scandium copper arsenide (ScCu2As2) in P-3m1, No. 164 by r²SCAN -> interband ε2 (3 eV) 13, interband ε2 (5 eV) 5.7
calcium lanthanum platinum arsenide (CaLaPt2As2) in P-3m1, No. 164 by r²SCAN -> mean Bader charge (Ca) 1.47 e, mean Bader charge (La) 1.71 e, mean Bader charge (Pt) -1.00 e, mean Bader charge (As) -0.59 e
iron niobium sulfide (FeNb3S6) in P6_322, No. 182 by HSE -> calculated band gap 0.00 eV
intermetallic BaGa4Sn12 in Im-3, No. 204 by r²SCAN -> mean Bader charge (Ba) 1.32 e, mean Bader charge (Ga) -0.18 e, mean Bader charge (Sn) -0.05 e
intermetallic Ti4TaRh5 in P4/mmm, No. 123 by r²SCAN -> log moment slope with log volume 3.66, hydrostatic bulk modulus 212 GPa
La2C2S in C2/c by r²SCAN -> unscreened plasma energy of free electrons 2.65 eV, least unscreened plasma energy over polarisations 1.44 eV, lowest plasmon 12.18 eV, plasmonic quality −ε1/ε2 at 633 nm 0.68, sunlight absorbed by an opaque piece 54 %, daylight through a 10 nm film 68 %
calcium rhodium arsenide (Ca2Rh2As) in C2/c, No. 15 by r²SCAN -> nearest neighbours (Rh–As) 2.45 Å, nearest neighbours (Ca–Rh) 2.98 Å
zirconium chromium phosphide (ZrCrP) in P4/nmm, No. 129 by r²SCAN -> net magnetic moment 0.00 μB/atom
intermetallic WFe4Pt in F-43m, No. 216 by r²SCAN -> magnetisation 1.33 T, spin polarisation at Fermi level -24 %
ordered K0.5Na1.5AuSb in Pm, No. 6 by HSE -> calculated least direct gap 1.04 eV, calculated band gap with spin-orbit coupling 0.68 eV, calculated least direct gap with spin-orbit coupling 0.94 eV
Ca2MgPd2 in Immm by r²SCAN -> states at the Fermi level per eV per atom of its element (Ca 3d) 0.37, states at the Fermi level per eV per atom of its element (Pd 4d) 0.099
BaO8OsSr2 in P2/m, No. 10 by HSE -> calculated band gap 1.16 eV
NaCuF5 in C2/c by r²SCAN -> electron mass (along c) 0.44 m_e, electron mass (along b) 8.0 m_e, electron mass (normal to the bc plane) 36 m_e
cubic cesium manganese fluoride in Pm-3m, No. 221 by r²SCAN+U -> field gradient Vzz (Cs) 0.00 ×10²¹ V/m², field gradient Vzz (Mn) 0.00 ×10²¹ V/m², field gradient Vzz (F) 7.44 ×10²¹ V/m², field gradient's asymmetry (F) 0.00
AsMgO6Pt in P-31c, No. 163 by r²SCAN -> net magnetic moment 0.11 μB/atom
intermetallic SrPtAl3 in Pnma, No. 62 by r²SCAN -> interband ε2 (3 eV) 14, interband ε2 (5 eV) 6.4
ClHgLaO2 in P2_1/m, No. 11 by r²SCAN -> electrons per atom (filled shells, O 2p) 4.9, band centre from the valence band top (filled shells, O 2p) -1.59 eV, electrons per atom (filled shells, Cl 3p) 5.5, band centre from the valence band top (filled shells, Cl 3p) -1.73 eV
intermetallic Ba8IrPt2 in C2/m, No. 12 by r²SCAN -> elastic constant (C46) 0.9 GPa
Y3Sc3CuTe2 in P-62m by r²SCAN -> net magnetic moment 0.00 μB/atom
intermetallic CaSc2In9 in P4/mmm, No. 123 by r²SCAN -> plasma frequency 5.54 eV, rms Fermi velocity 7.58 ×10⁵ m/s, resistivity times mean free path 13.1 ×10⁻¹⁶ Ω m², lowest plasma frequency 5.53 eV, highest plasma frequency 5.58 eV, resistivity times mean free path along best axis 13.1 ×10⁻¹⁶ Ω m²
CeNiRhSi2 in P4/nmm by r²SCAN -> formation energy -1.00 eV/atom
CaIn5O8 in F-43m by r²SCAN -> shear modulus 41.5 GPa, Young's modulus 113 GPa, Poisson ratio 0.36, density 6.18 g/cm³, hydrostatic bulk modulus 139 GPa, universal anisotropy index 0.46
manganese germanide (Mn2Ge) in P-62m, No. 189 by r²SCAN -> absorption of a small sphere in water (400 to 700 nm) 17 μm²/μm³, absorption of a small sphere in water (700 to 1350 nm) 4.5 μm²/μm³
lithium nickel iron oxide (Li3Ni2Fe2O8) in P-1, No. 2 by r²SCAN+U -> calculated least direct gap 0.47 eV